First-principles data

interstitial H near the interface of HfO2 on Ge(001), 0.4 Å into the Ge from interface 2, the lower (001) face of Ge against HfO2, bonded to 1 O at charge +1, bonded to 1 O at charge -1
functional: TASK
remark: one site in one model; includes a wider rearrangement of the stack; the H stays a proton, with its electrons on the stack's own atoms; its depth differs with its charge; the same calculation in HSE06 missed its lab check
thermodynamic charge-state transition energy (+1/-1) from the top of the germanium valence band: 0.72 eV

O interstitial close to the Ge(001)/GeO2 interface, Δz = 1.2 Å into Ge from interface 1, 2 Ge bonded in the 0 state, 2 Ge in the -2 state
functional: TASK
remark: one site in one model; one charge is only metastable; the defect moves or rebonds away from this site; not converged with the cell's size; the same calculation in HSE06 missed its lab check
thermodynamic charge-state transition energy (0/-2) from the top of the germanium valence band: 0.86 eV

H interstitial close to the Ge(001)/Al2O3 interface, 0.7 Å into the amorphous Al2O3 from interface 1, the upper (001) face of Ge against Al2O3, bonded to 1 O at charge +1, bonded to 1 O at charge -1
functional: TASK
remark: one site in one model; one charge is only metastable; includes a wider rearrangement of the stack; the H stays a proton, with its electrons on the stack's own atoms; its depth differs with its charge; the same calculation in HSE06 missed its lab check
thermodynamic charge-state transition energy (+1/0) from the top of the germanium valence band: 2.07 eV
thermodynamic charge-state transition energy (0/-1) from the top of the germanium valence band: -1.13 eV